| Formula | Symmetry | System | Theory | Remark | Result | experiment |
|---|---|---|---|---|---|---|
| iron | No. 139 | - | LAK | - | electronic density of states near the Fermi level (within about 0.4 eV) 1.060 states/eV per atom; largest on-site spin moment 2.581 μ_B | Fe (fcc, Fm-3m): ordered moment 0.7 μB (for Fe, metastable fcc phase) |
| Hf2CrN3 | No. 12 | ordered variant in C2/m | DFT (PBEsol) | - | electronic density of states near the Fermi level (within about 0.4 eV) 0.356 states/eV per atom; spin polarisation in the vicinity of the Fermi level -34.26 %; largest on-site spin moment 1.428 μ_B; energy difference ΔE with respect to the C2/c ordered configuration 7.032 meV per atom | - |
| HfMoO4 | No. 4 | - | TPSS | - | electronic density of states near the Fermi level (within about 0.4 eV) 0.379 states/eV per atom | - |
| Ge2InSbTe5 | No. 164 | P-3m1 ordering, 33% unlike pairs | DFT-LDA | - | electronic density of states near the Fermi level (within about 0.4 eV) 0.332 states/eV per atom; energy difference ΔE with respect to the P3m1 ordered configuration 1.602 meV per atom | - |
| Hf3Zr2TiN6 | C2/m | - | DFT (r2SCAN) | - | electronic density of states near the Fermi level (within about 0.4 eV) 0.327 states/eV per atom | - |
| TaWMo2S8 | Pmm2 | -0.8% uniaxial strain along [001] | PBE+D3(BJ) | - | electronic density of states near the Fermi level (within about 0.4 eV) 0.231 states/eV per atom; E_strain 0.812 meV per atom; uniaxial stress σ (positive in tension) -1.747 GPa | - |
| NbW2MoS8 | No. 25 | +2% biaxial strain in (010), no Poisson relaxation | PBE+D3(BJ) | - | electronic density of states near the Fermi level (within about 0.4 eV) 0.224 states/eV per atom; E_strain 11.54 meV per atom; mean in-plane stress σ∥ (positive = tensile) 5.221 GPa | - |
| ordered CoS0.5Se0.5 | No. 115 | - | DFT (r2SCAN) | - | electronic density of states near the Fermi level (within about 0.4 eV) 0.980 states/eV per atom | - |
| Co4Al3Fe | No. 229 | - | DFT-LDA | - | electronic density of states near the Fermi level (within about 0.4 eV) 0.618 states/eV per atom; spin polarisation in the vicinity of the Fermi level 3.15 %; largest on-site spin moment 2.625 μ_B | - |
| ScCo6Ge6 | No. 191 | - | DFT (PBEsol) | - | electronic density of states near the Fermi level (within about 0.4 eV) 0.713 states/eV per atom | - |
| MnFe2Ni9 | P-3m1 | +1.5% biaxial strain in the (0001) plane | DFT (PBEsol) | - | electronic density of states near the Fermi level (within about 0.4 eV) 0.846 states/eV per atom; spin polarisation in the vicinity of the Fermi level -37.12 %; largest on-site spin moment 3.221 μ_B; E_strain 6.606 meV per atom; mean in-plane stress σ∥ (positive = tensile) 6.324 GPa | - |
| ZrTiNb4N6 | No. 5 | - | WC | - | electronic density of states near the Fermi level (within about 0.4 eV) 0.382 states/eV per atom | - |
| Hf2TaNbC4 | No. 139 | - | DFT (PBEsol) | - | electronic density of states near the Fermi level (within about 0.4 eV) 0.284 states/eV per atom | - |
| VMn2Al | No. 221 | - | DFT (PBE) | doubtful | electronic density of states near the Fermi level (within about 0.4 eV) 0.765 states/eV per atom; largest on-site spin moment 1.376 μ_B; energy difference ΔE with respect to the Fm-3m ordered configuration 30.47 meV per atom | VMn2Al (L21, Fm-3m): ordered moment 1.5 μB (for Mn, 298 K, neutron powder diffraction) |
| Ga7N6As | No. 160 | - | DFT (PBE) | doubtful | electronic density of states near the Fermi level (within about 0.4 eV) 0.118 states/eV per atom | - |
| ordered Zr0.5Hf0.5H | No. 25 | in the unit cell of ZrTiH2 | DFT (PBE) | - | electronic density of states near the Fermi level (within about 0.4 eV) 0.474 states/eV per atom | - |
| Sr2TiRuO6 | No. 127 | biaxially strained by +1% in the (001) plane | DFT (PBE) | - | electronic density of states near the Fermi level (within about 0.4 eV) 0.267 states/eV per atom; spin polarisation in the vicinity of the Fermi level -33.01 %; largest on-site spin moment 1.298 μ_B; E_strain 2.081 meV per atom; mean in-plane stress σ∥ (positive = tensile) 2.968 GPa | - |
| Ti3ReS8 | No. 187 | - | optB86b-vdW | doubtful | electronic density of states near the Fermi level (within about 0.4 eV) 0.417 states/eV per atom | - |
| WMoGe2Si2 | No. 8 | biaxially strained by -1% in the (010) plane | DFT (PBE) | - | electronic density of states near the Fermi level (within about 0.4 eV) 0.192 states/eV per atom; E_strain 3.914 meV per atom; mean in-plane stress σ∥ (positive = tensile) -4.386 GPa | - |
| ZnIn2P2I2 | R3m | - | DFT (r2SCAN) | - | electronic density of states near the Fermi level (within about 0.4 eV) 0.313 states/eV per atom | - |
| Mn2Fe3Ni7 | No. 69 | - | DFT (r2SCAN) | - | electronic density of states near the Fermi level (within about 0.4 eV) 0.641 states/eV per atom; spin polarisation in the vicinity of the Fermi level -51.51 %; largest on-site spin moment 3.368 μ_B | - |
| Ti3V2Si3 | No. 193 | biaxially strained by -3% in the (10-10) plane | DFT (PBE) | - | electronic density of states near the Fermi level (within about 0.4 eV) 0.631 states/eV per atom | - |
| Pd6Ge2Si | No. 174 | - | DFT (PBE) | - | electronic density of states near the Fermi level (within about 0.4 eV) 0.238 states/eV per atom; total energy with respect to the P-62m configuration with 50% unlike-atom pairs 24.36 meV per atom | - |
| MnFePtNi5 | No. 38 | - | PW91 | - | electronic density of states near the Fermi level (within about 0.4 eV) 0.811 states/eV per atom; spin polarisation in the vicinity of the Fermi level -19.54 %; largest on-site spin moment 3.280 μ_B | - |